Calculated properties

detailed balance with unit sticking on RPBE//rev-vdW-DF2 run on ZnCl2 on the (0001) surface of ruthenium (remark: the same calculation in rev-vdW-DF2 missed its lab check on binding energies; some starts fell apart, so it may be short-lived) finished: base-10 logarithm of the desorption rate constant in s⁻¹ at 200 °C = 7.2, base-10 logarithm of the desorption rate constant in s⁻¹ at 300 °C = 8.5, base-10 logarithm of the desorption rate constant in s⁻¹ at 400 °C = 9.4
detailed balance with unit sticking on optB88-vdW//rev-vdW-DF2 run on MoOBr4 bound to the silicon-terminated (10-11) face of hexagonal-phase MoSi2 (remark: the same calculation in rev-vdW-DF2 missed its lab check on binding energies; the surface itself rearranges) finished: base-10 logarithm of the desorption rate constant in s⁻¹ at 200 °C = -17.6, base-10 logarithm of the desorption rate constant in s⁻¹ at 300 °C = -11.3, base-10 logarithm of the desorption rate constant in s⁻¹ at 400 °C = -7.0
detailed balance with unit sticking on RPBE//rev-vdW-DF2 run on RhF5 on Si-terminated MnP-type RhSi(011), axes b < a < c (remark: the same calculation in rev-vdW-DF2 missed its lab check on binding energies) finished: base-10 logarithm of the desorption rate constant in s⁻¹ at 200 °C = -39.4, base-10 logarithm of the desorption rate constant in s⁻¹ at 300 °C = -29.4, base-10 logarithm of the desorption rate constant in s⁻¹ at 400 °C = -22.4
detailed balance with unit sticking on r2SCAN+rVV10//rev-vdW-DF2 run on BHBr2 on the (111) surface of molybdenum (remark: the same calculation in rev-vdW-DF2 missed its lab check on binding energies) finished: base-10 logarithm of the desorption rate constant in s⁻¹ at 200 °C = -17.0, base-10 logarithm of the desorption rate constant in s⁻¹ at 300 °C = -11.2, base-10 logarithm of the desorption rate constant in s⁻¹ at 400 °C = -7.1
detailed balance with unit sticking on r2SCAN+rVV10//rev-vdW-DF2 run on Ir(Me-amd)(CO)2 adsorbed on Ir(111), Me-amd: N,N'-dimethylacetamidinate (remark: the same calculation in rev-vdW-DF2 missed its lab check on binding energies) finished: base-10 logarithm of the desorption rate constant in s⁻¹ at 200 °C = -22.7, base-10 logarithm of the desorption rate constant in s⁻¹ at 300 °C = -15.5, base-10 logarithm of the desorption rate constant in s⁻¹ at 400 °C = -10.4
detailed balance with unit sticking on optB88-vdW//rev-vdW-DF2 run on Al(CH3)2I adsorbate on Al3Ta(110), Al-terminated (remark: the same calculation in rev-vdW-DF2 missed its lab check on binding energies; some starts fell apart, so it may be short-lived) finished: base-10 logarithm of the desorption rate constant in s⁻¹ at 200 °C = 2.0, base-10 logarithm of the desorption rate constant in s⁻¹ at 300 °C = 4.8, base-10 logarithm of the desorption rate constant in s⁻¹ at 400 °C = 6.7
detailed balance with unit sticking on optB88-vdW//rev-vdW-DF2 run on CH3Br adsorbate on Mo3Si(110), Si-terminated (remark: the same calculation in rev-vdW-DF2 missed its lab check on binding energies) finished: base-10 logarithm of the desorption rate constant in s⁻¹ at 200 °C = 9.2, base-10 logarithm of the desorption rate constant in s⁻¹ at 300 °C = 10.2, base-10 logarithm of the desorption rate constant in s⁻¹ at 400 °C = 10.8
detailed balance with unit sticking on rev-vdW-DF2 run on NO adsorbed on Al/Ni-terminated NiAl(110) (remark: this method missed its lab check on binding energies) finished: base-10 logarithm of the desorption rate constant in s⁻¹ at 200 °C = -4.4, base-10 logarithm of the desorption rate constant in s⁻¹ at 300 °C = -0.8, base-10 logarithm of the desorption rate constant in s⁻¹ at 400 °C = 1.8
detailed balance with unit sticking on RPBE//rev-vdW-DF2 run on CH3CN adsorbate on a Ni/Si-terminated NiSi(010) slab (bulk axes b < a < c) (remark: the same calculation in rev-vdW-DF2 missed its lab check on binding energies) finished: base-10 logarithm of the desorption rate constant in s⁻¹ at 200 °C = 6.9, base-10 logarithm of the desorption rate constant in s⁻¹ at 300 °C = 8.6, base-10 logarithm of the desorption rate constant in s⁻¹ at 400 °C = 9.8
detailed balance with unit sticking on optB88-vdW//rev-vdW-DF2 run on CH4 adsorbate on RuAl(100), Al-terminated (remark: the same calculation in rev-vdW-DF2 missed its lab check on binding energies) finished: base-10 logarithm of the desorption rate constant in s⁻¹ at 200 °C = 11.1, base-10 logarithm of the desorption rate constant in s⁻¹ at 300 °C = 11.2, base-10 logarithm of the desorption rate constant in s⁻¹ at 400 °C = 11.2
detailed balance with unit sticking on r2SCAN+rVV10//rev-vdW-DF2 run on SiH2F2 adsorbed on Si-terminated C54-TiSi2(111) (remark: the same calculation in rev-vdW-DF2 missed its lab check on binding energies; some starts fell apart, so it may be short-lived) finished: base-10 logarithm of the desorption rate constant in s⁻¹ at 200 °C = 11.3, base-10 logarithm of the desorption rate constant in s⁻¹ at 300 °C = 12.1, base-10 logarithm of the desorption rate constant in s⁻¹ at 400 °C = 12.6
detailed balance with unit sticking on r2SCAN+rVV10//rev-vdW-DF2 run on C2H4 on the (111) surface of rhodium (remark: the same calculation in rev-vdW-DF2 missed its lab check on binding energies; the slab's lower magnetic state isn't used) finished: base-10 logarithm of the desorption rate constant in s⁻¹ at 200 °C = 0.7, base-10 logarithm of the desorption rate constant in s⁻¹ at 300 °C = 3.3, base-10 logarithm of the desorption rate constant in s⁻¹ at 400 °C = 5.1
detailed balance with unit sticking on r2SCAN+rVV10//rev-vdW-DF2 run on SiCl2 on Ni-terminated δ-Ni2Si(100), indexed with b < a < c (remark: the same calculation in rev-vdW-DF2 missed its lab check on binding energies) finished: base-10 logarithm of the desorption rate constant in s⁻¹ at 200 °C = -16.2, base-10 logarithm of the desorption rate constant in s⁻¹ at 300 °C = -10.5, base-10 logarithm of the desorption rate constant in s⁻¹ at 400 °C = -6.4
detailed balance with unit sticking on rev-vdW-DF2 run on Al(CH3CH(CH2)CH3)2I adsorbed on Al-terminated γ-TiAl(110) (remark: this method missed its lab check on binding energies; some starts fell apart, so it may be short-lived) finished: base-10 logarithm of the desorption rate constant in s⁻¹ at 200 °C = 3.1, base-10 logarithm of the desorption rate constant in s⁻¹ at 300 °C = 5.9, base-10 logarithm of the desorption rate constant in s⁻¹ at 400 °C = 7.8
detailed balance with unit sticking on optB88-vdW//rev-vdW-DF2 run on CH3CHCH2 on the (111) surface of copper (remark: the same calculation in rev-vdW-DF2 missed its lab check on binding energies) finished: base-10 logarithm of the desorption rate constant in s⁻¹ at 200 °C = 11.8, base-10 logarithm of the desorption rate constant in s⁻¹ at 300 °C = 12.5, base-10 logarithm of the desorption rate constant in s⁻¹ at 400 °C = 13.0
detailed balance with unit sticking on rev-vdW-DF2 run on BHBr2 adsorbed on W(110) (remark: this method missed its lab check on binding energies; some starts fell apart, so it may be short-lived) finished: base-10 logarithm of the desorption rate constant in s⁻¹ at 200 °C = -12.4, base-10 logarithm of the desorption rate constant in s⁻¹ at 300 °C = -7.3, base-10 logarithm of the desorption rate constant in s⁻¹ at 400 °C = -3.7